## Cd6S3TeSe2 [P31m], (10-10) slab, thickness t = 13.0 Å
DFT (PBE) results
surface energy: 0.24 J/m2

## BAlAsSb [R3m], (11-20) slab, thickness t = 3.8 Å
RPBE results
remark: doubtful: it includes the strain energy of another functional's geometry
surface energy: 0.47 J/m2

## LaYO3 [R32], (10-10) surface, 3.5 Å film
DFT (r2SCAN) results
surface energy: 0.77 J/m2

## Ca4Sb2Se [P-6m2], (11-20) surface, 5.0 Å film
DFT (PBE) results
remark: doubtful: it includes the strain energy of another functional's geometry
surface energy: 0.53 J/m2

## Cs2TiPCl [P-6m2], (11-20) slab, thickness t = 4.3 Å
DFT (r2SCAN) results
remark: doubtful: it includes the strain energy of another functional's geometry
surface energy: 0.25 J/m2

## B1 manganese(II) oxide, (110) slab, thickness t = 7.9 Å
MACE-MPA-0 (machine-learned potential) results
remark: not the ground state
surface energy: 1.32 J/m2

## Li4Mg2AuGa [R3m], (11-20) surface, 6.9 Å film
DFT (PBE) results
surface energy: 0.77 J/m2

## AgCrS2 (silver chromium disulfide) [R3m], (11-20) slab, thickness t = 3.5 Å
vdW-DF-cx results
remark: doubtful: it includes the strain energy of another functional's geometry
surface energy: 0.73 J/m2